DFT results

With DFT-r2SCAN, we obtain for Nb3SiS6 [P6322, hexagonal] a states at the Fermi level of 0.27 per eV per atom.
Calculations on Ba2GaF8 [P-1, triclinic] with DFT-r2SCAN yield a states at the Fermi level of 0.61 per eV per atom.
Calculations on Y6Pt13Ga4 [Im-3m] with DFT-r2SCAN yield a states at the Fermi level of 0.27 per eV per atom.
Calculations on Ba2RhGa [R3m, rhombohedral] with r2SCAN+rVV10 yield a states at the Fermi level of 0.95 per eV per atom.
Calculations on MgPt5Sb [P4/mmm, tetragonal] with DFT-r2SCAN yield a states at the Fermi level of 0.43 per eV per atom.
With DFT-r2SCAN, we obtain for Sc2Mg2Ni3 [R-3m, rhombohedral] a states at the Fermi level of 0.57 per eV per atom.
With r2SCAN+rVV10, we obtain for YSb2 [Pnma, orthorhombic] a states at the Fermi level of 0.55 per eV per atom.
Calculations on AlSnS2 [R-3m, rhombohedral] with DFT-r2SCAN yield a states at the Fermi level of 0.16 per eV per atom.
Calculations on ordered Ba0.5Sr0.5Cu2Si [P-6m2, hexagonal] with DFT-r2SCAN yield a states at the Fermi level of 0.42 per eV per atom.
With r2SCAN+rVV10, we obtain for Y3SbSe2 [Immm] a states at the Fermi level of 0.42 per eV per atom.
With DFT-r2SCAN, we obtain for CoPt2 [I41/amd, tetragonal] a states at the Fermi level of 0.80 per eV per atom.
With DFT-r2SCAN, we obtain for RuIr5B4 [C2/m, monoclinic] a states at the Fermi level of 0.29 per eV per atom.